Calculated properties

Crystal & Case & Functional & Remark & Result \\
\hline
gas-phase reaction Mo(MeCp)(CO)(NO) + cyclo[NHSiH2NHSiH2] → MoH(cyclo[NSiH2NHSiH2])(MeCp)(CO)(NO) & second reactant: a molecular model of a silazane ring of two Si; surface modeled: silicon nitride & transition-state theory with Eckart tunneling on ωB97M-V//ωB97X-D3(BJ) & not checked against measurements; a structure keeps a stray imaginary mode; overstated, as the saddle lies below the reactants; the pair may be trapped as a complex & log10 of the high-pressure-limit rate constant (cm³ molecule⁻¹ s⁻¹) at 100 °C -13.6; log10 of the high-pressure-limit rate constant (cm³ molecule⁻¹ s⁻¹) at 200 °C -14.0; log10 of the high-pressure-limit rate constant (cm³ molecule⁻¹ s⁻¹) at 300 °C -14.2; log10 of the high-pressure-limit rate constant (cm³ molecule⁻¹ s⁻¹) at 400 °C -14.3 \\
gas-phase ligand exchange Cu(Me-amd) + AlH3 → CuH + AlH2(Me-amd) & Me-amd: N,N'-dimethylacetamidinate & transition-state theory with Eckart tunneling on PBE0-D3(BJ)//ωB97X-D3(BJ) & not checked against measurements; in ωB97M-V at 300 °C it's limited by collisions, so only an upper bound; overstated, as the saddle lies below the reactants; the pair may be trapped as a complex & log10 of the high-pressure-limit rate constant (cm³ molecule⁻¹ s⁻¹) at 100 °C -9.4; log10 of the high-pressure-limit rate constant (cm³ molecule⁻¹ s⁻¹) at 200 °C -9.3; log10 of the high-pressure-limit rate constant (cm³ molecule⁻¹ s⁻¹) at 300 °C -9.3; log10 of the high-pressure-limit rate constant (cm³ molecule⁻¹ s⁻¹) at 400 °C -9.2 \\
gas-phase reaction between MoOF₄ and NH₃ yielding the addition product Mo(NH₂)(OH)F₄ & - & transition-state theory with Eckart tunneling on ωB97M-V//ωB97X-D3(BJ) (ωB97X-V for some structures) & not checked against measurements; may be far slower at low pressure & log10 of the high-pressure-limit rate constant (cm³ molecule⁻¹ s⁻¹) at 100 °C -34.2; log10 of the high-pressure-limit rate constant (cm³ molecule⁻¹ s⁻¹) at 200 °C -29.8; log10 of the high-pressure-limit rate constant (cm³ molecule⁻¹ s⁻¹) at 300 °C -26.9; log10 of the high-pressure-limit rate constant (cm³ molecule⁻¹ s⁻¹) at 400 °C -24.8 \\
gas-phase silylation Rh(hfac)(CO)2 + Si2H6 → Rh(SiH3)(CO)2 + SiH3OC(CF3)(CHC(CF3)(O)) & hfac: hexafluoroacetylacetonate & transition-state theory with Eckart tunneling on PBE0-D3(BJ)//ωB97X-D3(BJ) & not checked against measurements & log10 of the high-pressure-limit rate constant (cm³ molecule⁻¹ s⁻¹) at 100 °C -28.1; log10 of the high-pressure-limit rate constant (cm³ molecule⁻¹ s⁻¹) at 200 °C -25.3; log10 of the high-pressure-limit rate constant (cm³ molecule⁻¹ s⁻¹) at 300 °C -23.4; log10 of the high-pressure-limit rate constant (cm³ molecule⁻¹ s⁻¹) at 400 °C -22.1 \\
gas-phase silyl group transfer between TaBr₅ and SiH₄ producing Ta(SiH₃)Br₄ and HBr & - & transition-state theory with Eckart tunneling on PBE0-D3(BJ)//ωB97X-D3(BJ) & not checked against measurements & log10 of the high-pressure-limit rate constant (cm³ molecule⁻¹ s⁻¹) at 100 °C -29.3; log10 of the high-pressure-limit rate constant (cm³ molecule⁻¹ s⁻¹) at 200 °C -25.7; log10 of the high-pressure-limit rate constant (cm³ molecule⁻¹ s⁻¹) at 300 °C -23.4; log10 of the high-pressure-limit rate constant (cm³ molecule⁻¹ s⁻¹) at 400 °C -21.7 \\
gas-phase silylation Sc(MeCp)3 + SiH4 → Sc(MeCp)2(SiH3) + MeCpH & MeCpH: 1-methylcyclopentadiene & transition-state theory with Eckart tunneling on PBE0-D3(BJ)//ωB97X-D3(BJ) & not checked against measurements & log10 of the high-pressure-limit rate constant (cm³ molecule⁻¹ s⁻¹) at 100 °C -24.0; log10 of the high-pressure-limit rate constant (cm³ molecule⁻¹ s⁻¹) at 200 °C -21.7; log10 of the high-pressure-limit rate constant (cm³ molecule⁻¹ s⁻¹) at 300 °C -20.3; log10 of the high-pressure-limit rate constant (cm³ molecule⁻¹ s⁻¹) at 400 °C -19.2 \\
the gas-phase abstraction SiHF3 + H → SiF3 + H2 & - & transition-state theory with Eckart tunneling on ωB97M-V//ωB97X-D3(BJ) & - & log10 of the high-pressure-limit rate constant (cm³ molecule⁻¹ s⁻¹) at 100 °C -14.5; log10 of the high-pressure-limit rate constant (cm³ molecule⁻¹ s⁻¹) at 200 °C -13.6; log10 of the high-pressure-limit rate constant (cm³ molecule⁻¹ s⁻¹) at 300 °C -13.0; log10 of the high-pressure-limit rate constant (cm³ molecule⁻¹ s⁻¹) at 400 °C -12.6 \\
gas-phase reaction Ru(cyclo[CHCHCHCHN])(EtCp) + Si(OH)(NH2)3 → Ru(cyclo[CHCHCHCHN])(OSi(NH2)3) + EtCpH & second reactant: a molecular model of a silanol on nitride; surface modeled: silicon nitride; EtCpH: 1-ethylcyclopentadiene & transition-state theory with Eckart tunneling on PW6B95-D3(BJ)//ωB97X-D3(BJ) & not checked against measurements; another of the model's groups binds in the highest saddle, which may lie too low; part of the path wasn't followed, so the barrier may be higher & log10 of the high-pressure-limit rate constant (cm³ molecule⁻¹ s⁻¹) at 100 °C -41.4; log10 of the high-pressure-limit rate constant (cm³ molecule⁻¹ s⁻¹) at 200 °C -36.3; log10 of the high-pressure-limit rate constant (cm³ molecule⁻¹ s⁻¹) at 300 °C -32.9; log10 of the high-pressure-limit rate constant (cm³ molecule⁻¹ s⁻¹) at 400 °C -30.5 \\
gas-phase reaction TaCl₅ + HI → TaCl₄I + HCl & - & transition-state theory with Eckart tunneling on CCSD(T)//ωB97X-D3(BJ) & the same calculation in ωB97M-V missed its lab check on rates; its basis overbinds saddles with such heavy atoms, so the barrier is probably too low & log10 of the high-pressure-limit rate constant (cm³ molecule⁻¹ s⁻¹) at 100 °C -16.7; log10 of the high-pressure-limit rate constant (cm³ molecule⁻¹ s⁻¹) at 200 °C -15.9; log10 of the high-pressure-limit rate constant (cm³ molecule⁻¹ s⁻¹) at 300 °C -15.4; log10 of the high-pressure-limit rate constant (cm³ molecule⁻¹ s⁻¹) at 400 °C -15.0 \\
gas-phase reaction between WOF₄ and BH₃ yielding the addition product WH(BH₂O)F₄ & - & transition-state theory with Eckart tunneling on CCSD(T)//ωB97X-D3(BJ) & not checked against measurements; overstated, as the saddle lies below the reactants; may be far slower at low pressure; its basis overbinds saddles with such heavy atoms, so the barrier is probably too low & log10 of the high-pressure-limit rate constant (cm³ molecule⁻¹ s⁻¹) at 100 °C -14.9; log10 of the high-pressure-limit rate constant (cm³ molecule⁻¹ s⁻¹) at 200 °C -14.5; log10 of the high-pressure-limit rate constant (cm³ molecule⁻¹ s⁻¹) at 300 °C -14.2; log10 of the high-pressure-limit rate constant (cm³ molecule⁻¹ s⁻¹) at 400 °C -14.0 \\
gas-phase silylation SiHCl3 + SiHCl3 → SiHCl2SiCl3 + HCl & - & transition-state theory with Eckart tunneling on PBE0-D3(BJ)//ωB97X-D3(BJ) & not checked against measurements & log10 of the high-pressure-limit rate constant (cm³ molecule⁻¹ s⁻¹) at 100 °C -49.1; log10 of the high-pressure-limit rate constant (cm³ molecule⁻¹ s⁻¹) at 200 °C -41.8; log10 of the high-pressure-limit rate constant (cm³ molecule⁻¹ s⁻¹) at 300 °C -37.0; log10 of the high-pressure-limit rate constant (cm³ molecule⁻¹ s⁻¹) at 400 °C -33.6 \\
gas-phase silyl group transfer between Al(CH₃)₃ and SiH₄ producing Al(SiH₃)(CH₃)₂ and CH₄ & - & transition-state theory with Eckart tunneling on PBE0-D3(BJ)//ωB97X-D3(BJ) & not checked against measurements & log10 of the high-pressure-limit rate constant (cm³ molecule⁻¹ s⁻¹) at 100 °C -27.1; log10 of the high-pressure-limit rate constant (cm³ molecule⁻¹ s⁻¹) at 200 °C -24.2; log10 of the high-pressure-limit rate constant (cm³ molecule⁻¹ s⁻¹) at 300 °C -22.1; log10 of the high-pressure-limit rate constant (cm³ molecule⁻¹ s⁻¹) at 400 °C -20.6 \\
gas-phase ligand exchange between MoOCl₄ and SiH₂I₂ to form MoOCl₃I and SiH₂ClI & - & transition-state theory with Eckart tunneling on ωB97M-V//ωB97X-D3(BJ) & not checked against measurements & log10 of the high-pressure-limit rate constant (cm³ molecule⁻¹ s⁻¹) at 100 °C -25.7; log10 of the high-pressure-limit rate constant (cm³ molecule⁻¹ s⁻¹) at 200 °C -23.5; log10 of the high-pressure-limit rate constant (cm³ molecule⁻¹ s⁻¹) at 300 °C -22.1; log10 of the high-pressure-limit rate constant (cm³ molecule⁻¹ s⁻¹) at 400 °C -21.0 \\
gas-phase reaction SiHCl₃ + HCOOH → SiHCl₂OCHO + HCl & - & transition-state theory with Eckart tunneling on ωB97M-V//ωB97X-D3(BJ) & this method missed its lab check on rates & log10 of the high-pressure-limit rate constant (cm³ molecule⁻¹ s⁻¹) at 100 °C -24.2; log10 of the high-pressure-limit rate constant (cm³ molecule⁻¹ s⁻¹) at 200 °C -22.2; log10 of the high-pressure-limit rate constant (cm³ molecule⁻¹ s⁻¹) at 300 °C -20.9; log10 of the high-pressure-limit rate constant (cm³ molecule⁻¹ s⁻¹) at 400 °C -19.9 \\
gas-phase abstraction reaction of RhCl(CO)₂ with SiH₃ to give Rh(CO)₂ and SiH₃Cl & - & transition-state theory with Eckart tunneling on r2SCAN-D4//ωB97X-D3(BJ) & not checked against measurements; in ωB97M-V at 300 °C it's limited by collisions, so only an upper bound; overstated, as the saddle lies below the reactants & log10 of the high-pressure-limit rate constant (cm³ molecule⁻¹ s⁻¹) at 100 °C -9.4; log10 of the high-pressure-limit rate constant (cm³ molecule⁻¹ s⁻¹) at 200 °C -9.3; log10 of the high-pressure-limit rate constant (cm³ molecule⁻¹ s⁻¹) at 300 °C -9.3; log10 of the high-pressure-limit rate constant (cm³ molecule⁻¹ s⁻¹) at 400 °C -9.2 \\
gas-phase reaction RuCl₄ + CH₃OH → Ru(CH₃O)Cl₃ + HCl & - & transition-state theory with Eckart tunneling on ωB97M-V//ωB97X-D3(BJ) & this method missed its lab check on rates; a ground state's spin is unsure & log10 of the high-pressure-limit rate constant (cm³ molecule⁻¹ s⁻¹) at 100 °C -16.3; log10 of the high-pressure-limit rate constant (cm³ molecule⁻¹ s⁻¹) at 200 °C -15.7; log10 of the high-pressure-limit rate constant (cm³ molecule⁻¹ s⁻¹) at 300 °C -15.3; log10 of the high-pressure-limit rate constant (cm³ molecule⁻¹ s⁻¹) at 400 °C -15.0 \\
gas-phase formation of Ir(SiH₂Cl)(acac)Cl(CO)₂ from Ir(acac)(CO)₂ and SiH₂Cl₂ via oxidative addition & acac: acetylacetonate & transition-state theory with Eckart tunneling on ωB97M-V//ωB97X-D3(BJ) & this method missed its lab check on rates; part of the path wasn't followed, so the barrier may be higher; may be far slower at low pressure & log10 of the high-pressure-limit rate constant (cm³ molecule⁻¹ s⁻¹) at 100 °C -26.8; log10 of the high-pressure-limit rate constant (cm³ molecule⁻¹ s⁻¹) at 200 °C -24.4; log10 of the high-pressure-limit rate constant (cm³ molecule⁻¹ s⁻¹) at 300 °C -22.7; log10 of the high-pressure-limit rate constant (cm³ molecule⁻¹ s⁻¹) at 400 °C -21.6 \\
gas-phase silyl group transfer between RhCl(CO)₂ and SiH₂Cl₂ producing Rh(SiHCl₂)(CO)₂ and HCl & - & transition-state theory with Eckart tunneling on ωB97M-V//ωB97X-D3(BJ) & not checked against measurements; a lower saddle may exist & log10 of the high-pressure-limit rate constant (cm³ molecule⁻¹ s⁻¹) at 100 °C -15.0; log10 of the high-pressure-limit rate constant (cm³ molecule⁻¹ s⁻¹) at 200 °C -14.9; log10 of the high-pressure-limit rate constant (cm³ molecule⁻¹ s⁻¹) at 300 °C -14.8; log10 of the high-pressure-limit rate constant (cm³ molecule⁻¹ s⁻¹) at 400 °C -14.7 \\
the gas-phase ligand exchange AlH(CH3)2 + SiH2I2 → AlH(CH3)I + SiH2ICH3 & - & transition-state theory with Eckart tunneling on PBE0-D3(BJ)//ωB97X-D3(BJ) & not checked against measurements & log10 of the high-pressure-limit rate constant (cm³ molecule⁻¹ s⁻¹) at 100 °C -24.5; log10 of the high-pressure-limit rate constant (cm³ molecule⁻¹ s⁻¹) at 200 °C -22.6; log10 of the high-pressure-limit rate constant (cm³ molecule⁻¹ s⁻¹) at 300 °C -21.3; log10 of the high-pressure-limit rate constant (cm³ molecule⁻¹ s⁻¹) at 400 °C -20.3 \\
the gas-phase addition MoOF4 + CH3OH → Mo(CH3O)(OH)F4 & - & transition-state theory with Eckart tunneling on PBE0-D3(BJ)//ωB97X-D3(BJ) (ωB97X-V for some structures) & not checked against measurements; may be far slower at low pressure & log10 of the high-pressure-limit rate constant (cm³ molecule⁻¹ s⁻¹) at 100 °C -24.4; log10 of the high-pressure-limit rate constant (cm³ molecule⁻¹ s⁻¹) at 200 °C -22.3; log10 of the high-pressure-limit rate constant (cm³ molecule⁻¹ s⁻¹) at 300 °C -20.9; log10 of the high-pressure-limit rate constant (cm³ molecule⁻¹ s⁻¹) at 400 °C -19.9 \\
the gas-phase reaction Si(OCH3)3(CH2CH2CH3) + Si(NH2)4 → Si(NH2)(OCH3)2(CH2CH2CH3) + Si(NH2)3(OCH3) & second reactant: a molecular model of an amino group; surface modeled: silicon nitride & transition-state theory with Eckart tunneling on PBE0-D3(BJ)//ωB97X-D3(BJ) & not checked against measurements; a lower saddle may exist & log10 of the high-pressure-limit rate constant (cm³ molecule⁻¹ s⁻¹) at 100 °C -28.1; log10 of the high-pressure-limit rate constant (cm³ molecule⁻¹ s⁻¹) at 200 °C -25.9; log10 of the high-pressure-limit rate constant (cm³ molecule⁻¹ s⁻¹) at 300 °C -24.4; log10 of the high-pressure-limit rate constant (cm³ molecule⁻¹ s⁻¹) at 400 °C -23.3 \\
the gas-phase ligand exchange IrF6 + SiH2I2 → IrF5I + SiH2FI & - & transition-state theory with Eckart tunneling on PBE0-D3(BJ)//ωB97X-D3(BJ) & not checked against measurements; in ωB97M-V at 300 °C it's limited by collisions, so only an upper bound; one step's saddle wasn't found in DFT; overstated, as the saddle lies below the reactants; strong spin-orbit coupling is left out & log10 of the high-pressure-limit rate constant (cm³ molecule⁻¹ s⁻¹) at 100 °C -10.5; log10 of the high-pressure-limit rate constant (cm³ molecule⁻¹ s⁻¹) at 200 °C -11.1; log10 of the high-pressure-limit rate constant (cm³ molecule⁻¹ s⁻¹) at 300 °C -11.5; log10 of the high-pressure-limit rate constant (cm³ molecule⁻¹ s⁻¹) at 400 °C -11.8 \\
gas-phase reaction Zr(N(CH3)2)4 + SiH(NH2)3 → ZrH(N(CH3)2)3 + Si(NH2)3(N(CH3)2) & second reactant: a molecular model of a hydride on nitride; surface modeled: silicon nitride & transition-state theory with Eckart tunneling on r2SCAN-D4//ωB97X-D3(BJ) & not checked against measurements; another of the model's groups binds in the highest saddle, which may lie too low; overstated, as the saddle lies below the reactants & log10 of the high-pressure-limit rate constant (cm³ molecule⁻¹ s⁻¹) at 100 °C -14.4; log10 of the high-pressure-limit rate constant (cm³ molecule⁻¹ s⁻¹) at 200 °C -14.9; log10 of the high-pressure-limit rate constant (cm³ molecule⁻¹ s⁻¹) at 300 °C -15.3; log10 of the high-pressure-limit rate constant (cm³ molecule⁻¹ s⁻¹) at 400 °C -15.6 \\
gas-phase protolysis Ru(C2H5)Cp(CO)2 + HCl → Ru(C2H5)Cl(CO)2 + CpH & - & transition-state theory with Eckart tunneling on PW6B95-D3(BJ)//ωB97X-D3(BJ) (ωB97X-V for some structures) & the same calculation in ωB97M-V missed its lab check on rates; part of the path wasn't followed, so the barrier may be higher; a lower saddle may exist & log10 of the high-pressure-limit rate constant (cm³ molecule⁻¹ s⁻¹) at 100 °C -30.4; log10 of the high-pressure-limit rate constant (cm³ molecule⁻¹ s⁻¹) at 200 °C -26.7; log10 of the high-pressure-limit rate constant (cm³ molecule⁻¹ s⁻¹) at 300 °C -24.3; log10 of the high-pressure-limit rate constant (cm³ molecule⁻¹ s⁻¹) at 400 °C -22.6 \\
gas-phase reaction WCl5 + cyclo[CH2SiH2CH2SiH2] → W(CH2SiH2CH2SiH2Cl)Cl4 & second reactant: a molecular model of a carbosilane ring of two Si; surface modeled: a low-k organosilicate & transition-state theory with Eckart tunneling on ωB97M-V//ωB97X-D3(BJ) (ωB97X-V for some structures) & not checked against measurements; strong spin-orbit coupling is left out & log10 of the high-pressure-limit rate constant (cm³ molecule⁻¹ s⁻¹) at 100 °C -25.0; log10 of the high-pressure-limit rate constant (cm³ molecule⁻¹ s⁻¹) at 200 °C -22.9; log10 of the high-pressure-limit rate constant (cm³ molecule⁻¹ s⁻¹) at 300 °C -21.4; log10 of the high-pressure-limit rate constant (cm³ molecule⁻¹ s⁻¹) at 400 °C -20.4 \\
gas-phase silyl group transfer between Ga(CH₃)₃ and SiH₄ producing Ga(SiH₃)(CH₃)₂ and CH₄ & - & transition-state theory with Eckart tunneling on CCSD(T)//ωB97X-D3(BJ) & not checked against measurements; its basis overbinds saddles with such heavy atoms, so the barrier is probably too low & log10 of the high-pressure-limit rate constant (cm³ molecule⁻¹ s⁻¹) at 100 °C -33.0; log10 of the high-pressure-limit rate constant (cm³ molecule⁻¹ s⁻¹) at 200 °C -28.8; log10 of the high-pressure-limit rate constant (cm³ molecule⁻¹ s⁻¹) at 300 °C -25.9; log10 of the high-pressure-limit rate constant (cm³ molecule⁻¹ s⁻¹) at 400 °C -23.9 \\
gas-phase reaction HfCl4 + Si(OSiH3)3 → HfCl3 + SiCl(OSiH3)3 & second reactant: a molecular model of an E′ centre, which is a threefold Si with an unpaired electron; surface modeled: silica & transition-state theory with Eckart tunneling on PBE0-D3(BJ)//ωB97X-D3(BJ) & not checked against measurements; another of the model's groups binds in the highest saddle, which may lie too low; overstated, as the saddle lies below the reactants; strong spin-orbit coupling is left out & log10 of the high-pressure-limit rate constant (cm³ molecule⁻¹ s⁻¹) at 100 °C -13.5; log10 of the high-pressure-limit rate constant (cm³ molecule⁻¹ s⁻¹) at 200 °C -14.1; log10 of the high-pressure-limit rate constant (cm³ molecule⁻¹ s⁻¹) at 300 °C -14.4; log10 of the high-pressure-limit rate constant (cm³ molecule⁻¹ s⁻¹) at 400 °C -14.6 \\
gas-phase reaction between MoO₂F₂ and H₂ yielding the addition product Mo(OH)₂F₂ & - & transition-state theory with Eckart tunneling on ωB97M-V//ωB97X-D3(BJ) & not checked against measurements; needs a change of spin, so may be far slower; may be far slower at low pressure; a path in another spin may be far faster & log10 of the HPL rate coefficient (cm³ molecule⁻¹ s⁻¹) on the singlet PES at 100 °C -39.8; log10 of the HPL rate coefficient (cm³ molecule⁻¹ s⁻¹) on the singlet PES at 200 °C -34.7; log10 of the HPL rate coefficient (cm³ molecule⁻¹ s⁻¹) on the singlet PES at 300 °C -31.0; log10 of the HPL rate coefficient (cm³ molecule⁻¹ s⁻¹) on the singlet PES at 400 °C -28.3 \\
gas-phase reaction Al(CH3CH(CH3)O)(CH3)2 + cyclo[CH2SiH2CH2SiH2] → Al(CH2SiH2CH2SiH2OCH(CH3)2)(CH3)2 & second reactant: a molecular model of a carbosilane ring of two Si; surface modeled: a low-k organosilicate & transition-state theory with Eckart tunneling on PW6B95-D3(BJ)//ωB97X-D3(BJ) & not checked against measurements; another of the model's groups binds in the highest saddle, which may lie too low; overstated, as the saddle lies below the reactants & log10 of the high-pressure-limit rate constant (cm³ molecule⁻¹ s⁻¹) at 100 °C -15.7; log10 of the high-pressure-limit rate constant (cm³ molecule⁻¹ s⁻¹) at 200 °C -15.8; log10 of the high-pressure-limit rate constant (cm³ molecule⁻¹ s⁻¹) at 300 °C -15.9; log10 of the high-pressure-limit rate constant (cm³ molecule⁻¹ s⁻¹) at 400 °C -15.9 \\
gas-phase silylation Al(CH3CH(CH3)O)(CH3)2 + SiH4 → Al(CH3CH(CH3)O)(SiH3)(CH3) + CH4 & - & transition-state theory with Eckart tunneling on ωB97M-V//ωB97X-D3(BJ) & not checked against measurements & log10 of the high-pressure-limit rate constant (cm³ molecule⁻¹ s⁻¹) at 100 °C -35.3; log10 of the high-pressure-limit rate constant (cm³ molecule⁻¹ s⁻¹) at 200 °C -30.9; log10 of the high-pressure-limit rate constant (cm³ molecule⁻¹ s⁻¹) at 300 °C -27.9; log10 of the high-pressure-limit rate constant (cm³ molecule⁻¹ s⁻¹) at 400 °C -25.7 \\
gas-phase ligand exchange WOCl4 + Al(N(CH3)2)3 → WO(N(CH3)2)Cl3 + Al(N(CH3)2)2Cl & - & transition-state theory with Eckart tunneling on PBE0-D3(BJ)//ωB97X-D3(BJ) & not checked against measurements; in ωB97M-V at 300 °C it's limited by collisions, so only an upper bound; overstated, as the saddle lies below the reactants & log10 of the high-pressure-limit rate constant (cm³ molecule⁻¹ s⁻¹) at 100 °C -9.7; log10 of the high-pressure-limit rate constant (cm³ molecule⁻¹ s⁻¹) at 200 °C -9.6; log10 of the high-pressure-limit rate constant (cm³ molecule⁻¹ s⁻¹) at 300 °C -9.6; log10 of the high-pressure-limit rate constant (cm³ molecule⁻¹ s⁻¹) at 400 °C -9.6 \\
the gas-phase reaction SiCl3(CH2CH2CH3) + Si(OH)(CH3)(OSiH3)2 → Si(CH3)(OSiH3)2(OSiCl2(CH2CH2CH3)) + HCl & second reactant: a molecular model of a silanol beside a methyl; surface modeled: a low-k organosilicate & transition-state theory with Eckart tunneling on ωB97M-V//ωB97X-D3(BJ) & not checked against measurements; part of the path wasn't followed, so the barrier may be higher & log10 of the high-pressure-limit rate constant (cm³ molecule⁻¹ s⁻¹) at 100 °C -24.4; log10 of the high-pressure-limit rate constant (cm³ molecule⁻¹ s⁻¹) at 200 °C -23.0; log10 of the high-pressure-limit rate constant (cm³ molecule⁻¹ s⁻¹) at 300 °C -22.0; log10 of the high-pressure-limit rate constant (cm³ molecule⁻¹ s⁻¹) at 400 °C -21.4 \\